crystal & system & functional & remark & result \\
\hline
H-covered Si(001)-2×1, with one Ge atom in the nearest like top site that isn't bonded to the site & reaction H* + H* → H2(g) (recombinative desorption) at the two atoms of one dimer (Si-H and Si-H), 2.36 nm² cell & r²SCAN+rVV10 & - & R(H-H) in the transition-state geometry, new bond 0.96 Å; TS bond length of the shorter of the two Si–H bonds that are cleaved 1.69 Å; TS bond length of the longer of the two Si–H bonds that are cleaved 2.12 Å; lower bound on the imaginary frequency of the transition state 840 cm^-1 \\
otherwise clean Ge(001)-(2×1) with the first atom dimerised to one Sb atom & reaction H* + H* → H2(g) (recombinative desorption) at neighbouring atoms of two dimers in one row (Ge-H and Ge-H), cell cross-section 2.56 nm² parallel to the surface & r²SCAN+rVV10 & - & R(H-H) in the transition-state geometry, new bond 0.95 Å; TS bond length of the shorter of the two Ge–H bonds that are cleaved 1.92 Å; TS bond length of the longer of the two Ge–H bonds that are cleaved 1.93 Å; lower bound on the imaginary frequency of the transition state 272 cm^-1 \\
GaN(10$\bar{1}$0) with adsorbed NH$_2$ (one per top Ga) and H (one per top N) & reaction N-GaMe2* + H → N-GaMe(CH2)* + H2 (hydrogen abstraction by a radical; following N-H* + GaMe3 → N-GaMe2* + CH4; the grafted Ga is bonded to one N and one NH2 of the surface), cell cross-section 0.99 nm² parallel to the surface & r²SCAN+rVV10 & - & R(H-H) in the transition-state geometry, new bond 0.95 Å; R(C-H) in the transition-state geometry, bond broken 1.34 Å; lower bound on the imaginary frequency of the transition state 1080 cm^-1 \\
OH-functionalized amorphous SiO$_2$ (4.1 groups/nm²) & reaction O-H* + SiH2(NEt2)2 → O-SiH(NEt2)2* + H2 (first ligand exchange), calculated in a cell of 1.45 square nanometers & r²SCAN+rVV10 & one patch of a glass that a learned potential made & H-H distance at the transition state (a bond that the reaction forms) 1.07 Å; TS bond length of the new Si-O bond 1.94 Å; saddle-point distance R(O···H) of the bond broken in the reaction 1.16 Å; saddle-point distance R(Si···H) of the bond broken in the reaction 1.68 Å; lower bound on the imaginary frequency of the transition state 1081 cm^-1 \\
H-covered Si(001)-2×1 & reaction H* + H* → H2(g) (recombinative desorption) at the two atoms of one dimer (Si-H and C-H), 2.36 nm² cell & r²SCAN+rVV10 & - & R(H-H) in the transition-state geometry, new bond 0.91 Å; R(Si-H) in the transition-state geometry, bond broken 1.75 Å; R(C-H) in the transition-state geometry, bond broken 1.83 Å; lower bound on the imaginary frequency of the transition state 1033 cm^-1 \\
H/Ge(001)-(2×1) with ε∥ = +1.5% & reaction H* + H* → H2(g) (recombinative desorption) at the two atoms of one dimer (Ge-H and Ge-H), cell cross-section 2.64 nm² parallel to the surface & r²SCAN+rVV10 & - & R(H-H) in the transition-state geometry, new bond 0.94 Å; TS bond length of the shorter of the two Ge–H bonds that are cleaved 1.85 Å; TS bond length of the longer of the two Ge–H bonds that are cleaved 1.98 Å; lower bound on the imaginary frequency of the transition state 798 cm^-1 \\
otherwise clean silicon (001) surface with 2×1 periodicity and a single gallium atom immediately below the reaction site & reaction H* + H* → H2(g) (recombinative desorption) at the two atoms of one dimer (Si-H and Si-H), cell cross-section 2.36 nm² parallel to the surface & r²SCAN+rVV10 & - & R(H-H) in the transition-state geometry, new bond 0.98 Å; TS bond length of the shorter of the two Si–H bonds that are cleaved 1.67 Å; TS bond length of the longer of the two Si–H bonds that are cleaved 2.06 Å; lower bound on the imaginary frequency of the transition state 898 cm^-1 \\
otherwise clean Si$_{0.75}$Ge$_{0.25}$(001)-2×1 with its in-plane lattice constant fixed to that of Si (strain −1.0%) & reaction H* + H* → H2(g) (recombinative desorption) at neighbouring atoms of two dimers in one row (Si-H and Ge-H), cell cross-section 2.36 nm² parallel to the surface & r²SCAN+rVV10 & one random arrangement of the alloy & R(H-H) in the transition-state geometry, new bond 0.97 Å; R(Si-H) in the transition-state geometry, bond broken 1.81 Å; R(Ge-H) in the transition-state geometry, bond broken 1.92 Å; lower bound on the imaginary frequency of the transition state 537 cm^-1 \\
amorphous Si3N4 with 4.3 NH2 and 4.3 NH per nm² & reaction N-H* + Ge2H6 → N-GeH2(GeH3)* + H2, 1.16 nm² cell & r²SCAN+rVV10 & one patch of a glass that a learned potential made; the slab has a lower form & H-H separation at the saddle point (bond formed in the reaction) 1.76 Å; d$_{TS}$(Ge–N) of the bond formed in the reaction 1.95 Å; N–H separation at the saddle point for the bond that breaks 1.03 Å; Ge–H separation at the saddle point for the bond that breaks 2.26 Å; lower bound on the imaginary frequency of the transition state 226 cm^-1 \\
H-covered Si0.25Ge0.75(001)-2×1 & reaction H* + H* → H2(g) (recombinative desorption) at neighbouring atoms of two dimers in one row (Si-H and Si-H), 2.51 nm² cell & r²SCAN+rVV10 & one random arrangement of the alloy & R(H-H) in the transition-state geometry, new bond 0.81 Å; TS bond length of the shorter of the two Si–H bonds that are cleaved 2.25 Å; TS bond length of the longer of the two Si–H bonds that are cleaved 2.25 Å; lower bound on the imaginary frequency of the transition state 347 cm^-1 \\
otherwise clean Si(001)-2×1 with one P atom in the nearest like top site not bonded to the site & reaction H* + H* → H2(g) (recombinative desorption) at neighbouring atoms of two dimers in one row (Si-H and Si-H), cell cross-section 2.36 nm² parallel to the surface & r²SCAN+rVV10 & a bare dimer is flat rather than buckled in some state & R(H-H) in the transition-state geometry, new bond 0.82 Å; TS bond length of the shorter of the two Si–H bonds that are cleaved 2.19 Å; TS bond length of the longer of the two Si–H bonds that are cleaved 2.19 Å; lower bound on the imaginary frequency of the transition state 338 cm^-1 \\
otherwise clean GaN(10$\bar{1}$0) surface & reaction H* + H* → H2(g) (recombinative desorption) at two bonded surface atoms (Al-H and N-H), cell cross-section 1.32 nm² parallel to the surface & r²SCAN+rVV10 & - & R(H-H) in the transition-state geometry, new bond 0.94 Å; R(Al-H) in the transition-state geometry, bond broken 1.82 Å; R(N-H) in the transition-state geometry, bond broken 1.56 Å; lower bound on the imaginary frequency of the transition state 969 cm^-1 \\
Si(001)-(2×1) with all other surface sites capped by H & reaction BH2* + H* → BH* + H2(g) (elimination from an adsorbed fragment; the group's H leaves with the other site's H) at the two atoms of one dimer (Si-BH2 and Si-H), cell cross-section 2.36 nm² parallel to the surface & r²SCAN+rVV10 & - & R(H-H) in the transition-state geometry, new bond 0.85 Å; R(B-H) in the transition-state geometry, bond broken 1.79 Å; R(Si-H) in the transition-state geometry, bond broken 2.13 Å; lower bound on the imaginary frequency of the transition state 475 cm^-1 \\
H-passivated InP(001) with a 2×2 reconstruction & reaction AsH3(g) + H* → AsH2* + H2(g) (exchange with a surface group; the molecule's H atom bonds to the surface group's H atom, and the rest of the molecule stays on the surface) at a surface P atom, one H atom per surface dimer, 1.39 nm² supercell & r²SCAN+rVV10 & - & R(H-H) in the transition-state geometry, new bond 0.87 Å; R(As-H) in the transition-state geometry, bond broken 1.99 Å; R(P-H) in the transition-state geometry, bond broken 1.94 Å; lower bound on the imaginary frequency of the transition state 212 cm^-1 \\
H-covered Ge(001) 2×1 with one Sn atom bonded to the first atom as its dimer partner & reaction H* + H* → H2(g) (recombinative desorption) at neighbouring atoms of two dimers in one row (Ge-H and Ge-H), cell cross-section 2.56 nm² parallel to the surface & r²SCAN+rVV10 & - & R(H-H) in the transition-state geometry, new bond 0.94 Å; TS bond length of the shorter of the two Ge–H bonds that are cleaved 1.94 Å; TS bond length of the longer of the two Ge–H bonds that are cleaved 1.94 Å; lower bound on the imaginary frequency of the transition state 183 cm^-1 \\